DFT results

1. cubic scandium oxide, F_{O}-Al_{Sc} associate, charge +1, on the Sc site with 6 O at 2.12 Å, atom: Sc with 5 O at 2.03 to 2.16 Å and 1 F at 2.27 Å, 2.3 Å from the defect: HSE06 ΔSCF on r²SCAN geometries (remark: such values missed their lab check, which had only other elements) scandium 2p core-electron binding energy minus its value at the same site in the defect-free lattice 0.50 eV, Sc 2p XPS chemical shift vs. the mean of all scandium sites in the defect-free crystal 0.47 eV
2. 4H-silicon carbide (P6₃mc), Sc_{Si}-O_{C} associate, 4H polytype, charge -1, on the C site with 4 Si at 1.88 to 1.90 Å and the Si site with 4 C at 1.88 to 1.89 Å, atom: Sc with 1 O at 2.11 Å and 3 C at 2.12 to 2.28 Å, part of the defect: PBEsol ΔSCF on r²SCAN geometries (remark: such values missed their lab check, which had only other elements) Sc 2p XPS chemical shift vs. Sc on the Si site (q = -1) 0.08 eV
3. monoclinic HfO2 (P21/c), Sc on Hf's site next to a vacancy of O, charge +1, on the O site with 3 Hf at 2.04 to 2.14 Å, atom: Sc with 6 O at 2.05 to 2.24 Å, part of the defect: PBEsol ΔSCF on r²SCAN geometries (remark: such values missed their lab check, which had only other elements) Sc 2p XPS chemical shift vs. Sc on the Hf site (q = -1) 0.51 eV
4. HZO (HfZrO₄) (Pc), Ta_{Hf}-Sc_{Hf} associate, polar orthorhombic phase, Hf and Zr in alternate (001) planes, charge 0, atom: Sc with 7 O at 2.06 to 2.42 Å, part of the defect: HSE06 ΔSCF on r²SCAN geometries (remark: such values missed their lab check, which had only other elements) Sc 2p XPS chemical shift vs. Sc on the Hf site (q = -1) 0.16 eV